Computed values

| Crystal | Space group | Case | Theory | Remark | Energy of substitution [eV] |
|---|---|---|---|---|---|
| Ti2V5W5 | P3m1 | Mn substituting for V (next to 2 Ti, 3 V and 9 W), 1 in 15 | WC | doubtful: it includes the strain energy of another functional's geometry | -0.2 |
| B2 PdIn | - | Mo substitutional on Pd, on 1 of 16 sublattice sites | MS0 | doubtful: it includes the strain energy of another functional's geometry | 2.1 |
| Ga1 Ni1 Pt1 Rh1 | F$\bar{4}$3m | Ru substitutional on Pt, on 1 of 8 sublattice sites | MACE-MPA-0 (machine-learned potential) | - | 0.8 |
| Cu2O | Pn-3m | Sb substituting for Cu, 1 in 16 | r2SCAN | - | 1.1 |
| B12 Ba1 Y1 | Fm$\bar{3}$m | La substitutional on Ba, on 1 of 4 sublattice sites | OFR2 | - | -0.7 |
| Al1 Ge1 V6 | Pm$\bar{3}$ | Ga substitutional on Ge, on 1 of 4 sublattice sites | r2SCAN | - | 0.6 |
| Nb1 S5 Te3 W3 | P3m1 | Sb substitutional on Te (site 1 of 3), on 1 of 12 sublattice sites | r2SCAN | doubtful: it includes the strain energy of another functional's geometry | 1.1 |
| hexagonal close-packed nickel | - | substitutional Si impurity, on 1 of 36 sublattice sites | SevenNet-0 (machine-learned potential) | - | -1.6 |
| post-perovskite magnesium metagermanate | Cmcm | Mo substitutional on Mg, on 1 of 6 sublattice sites | r2SCAN | - | 6.1 |
| Si6C | R3m | Ge substituting for C (site 1 of 2), 1 in 8 | OFR2 | doubtful: it includes the strain energy of another functional's geometry | -1.8 |
| Hf1 Se2 Te2 Zr1 | P3m1 | Sc substitutional on Zr (site 1 of 2), on 1 of 6 sublattice sites | PET-OMAD-S (machine-learned potential) | doubtful: it includes the strain energy of another functional's geometry | -0.3 |
| Al6 Co1 Cu3 Ni2 | Cmmm | Pt substitutional on Ni, on 1 of 4 sublattice sites | MACE-MPA-0 (machine-learned potential) | - | -0.6 |
| bismuth niobate (BiNbO$_4$) | P$\bar{1}$ | Si substitutional on O (site 6 of 8), on 1 of 16 sublattice sites | r2SCAN | - | 7.0 |
| C1 Sb2 Ti6 | P$\bar{6}$2m | Cl substitutional on C, on 1 of 6 sublattice sites | PET-MAD-S 1.6 (machine-learned potential) | - | 0.5 |
| Cd3 S4 Zn1 | R3m | Hg substitutional on Zn, on 1 of 4 sublattice sites | PBEsol | - | 1.0 |
| Hg1 Mg1 Te2 | I$\bar{4}$2d | As substitutional on Te, on 1 of 20 sublattice sites | PBEsol | - | 1.4 |
| Ca2 K1 Rb1 Sb2 | P4mm | Sr substitutional on Rb, on 1 of 4 sublattice sites | PBEsol | doubtful | 0.3 |
| Ag2 Al1 Y3 | P4/mmm | Zn substitutional on Ag, on 1 of 8 sublattice sites | MACE-MPA-0 (machine-learned potential) | - | 0.0 |
| Pt1 Zn3 | Pmmn | Au substitutional on Pt, on 1 of 8 sublattice sites | r2SCAN+rVV10 | - | 1.0 |
| Ag2 Pt1 Y1 | I4/mmm | Cu substitutional on Ag, on 1 of 18 sublattice sites | r2SCAN | - | 0.3 |
| Cu1 Ge2 Ir1 La1 | I$\bar{4}$m2 | Pd substitutional on Ir, on 1 of 5 sublattice sites | AM05 | doubtful: it includes the strain energy of another functional's geometry | -0.6 |
| Ag1 Se4 Zr2 | I4$_1$/amd | Li substitutional on Ag, on 1 of 4 sublattice sites | HSE06 | - | -1.9 |
| Hg2 Mg3 Se5 | I$\bar{4}$m2 | Sb substitutional on Se (next to 4 Hg), on 1 of 25 sublattice sites | OFR2 | doubtful: it includes the strain energy of another functional's geometry | 1.4 |
| Mg1 O6 Pt3 | Cmmm | Li substitutional on Mg, on 1 of 4 sublattice sites | PBEsol | - | 2.1 |